Computed values

* ordered W0.5Mo0.5Te2 in P21/m: PBE+D3(BJ) unit cell dimension a 6.302 angstrom, b 3.481 angstrom, lattice constant c 13.40 angstrom, mass density 8.948 g cm⁻³, mean nearest-neighbor separation 2.738 angstrom, β (conventional cell) 93.94 deg
* CoCuSi2 in Pmn21, -2.25% biaxial strain in the (100) plane, other dimensions held: DFT-PBEsol electronic DOS in a window of about ±0.2 eV centered on the Fermi energy 0.344 states/eV per atom
* Na5LiF6 in C2/m, -1.5% uniaxial strain along [100]: HSE06@PBE calculated band-gap energy 8.5 eV
* ordered Ta0.5Nb0.5C in P-6, at a pressure of 8 GPa: SCAN calculated band-gap energy 0.0 eV
* Sn3S4Se2 in P3m1: DFT-r2SCAN (remark: doubtful: it includes the strain energy of another functional's geometry) energy per atom referenced to the P-3m1-ordered phase with 17% unlike pairs 2.037 meV per atom
* SiC in Pmm2, +2.4% biaxial strain in the (010) plane: DFT-r2SCAN unit cell dimension a 2.965 angstrom, b 6.638 angstrom, lattice constant c 4.464 angstrom, mass density 3.031 g cm⁻³, mean nearest-neighbor separation 1.836 angstrom, minimum first-shell distance around C 1.608 angstrom; vs experimental value: unstrained SiC (hexagonal or cubic): density 3.217 g/cm³
* 1T-SnSe2 in P-3m1: PBE0 calculated lowest direct band-gap energy E_dir 2.090 eV; vs experimental value: smallest direct gap 1.62 eV (CdI2 type, single crystal, 300 K, forbidden direct transitions, optical absorption edge)
* In4GaAlN6 in Cm: DFT (LDA) hole effective mass (harmonic mean over directions) 0.269 m₀
* ordered Ge0.25Si0.75O2 in C2/m, +0.5% isotropic strain within the (100) plane: SevenNet-0+D3(BJ) (machine-learned potential) atomic volume 8 Å3/atom
* MnCl2 in C2/m, uniaxial strain ∥ [100]: +2%: vdW-DF-cx atomic volume 22 Å3/atom
* InGaS2, sheet: PBE+D3 (remark: doubtful) VBM depth below vacuum 6.5 eV
* ScGa2AlN4 in P-42m: DFT-PBEsol hole effective mass (harmonic mean over directions) 1.605 m₀
* MnTiO3 in R3c, at 8 GPa: BLYP (remark: doubtful) hole effective mass (harmonic mean over directions) 4.591 m₀
* InBiS2 in P-6m2: DFT-PBEsol atomic volume 28 Å3/atom
* Mg4H2O5 in P-3m1, uniaxial strain ∥ [1-100]: +1%: PBE+D3(BJ) calculated lowest direct band-gap energy E_dir 4.374 eV
* Pb2Cd2SeTe3 in Pmmm: DFT-PBE (remark: doubtful) electronic DOS in a window of about ±0.2 eV centered on the Fermi energy 0.210 states/eV per atom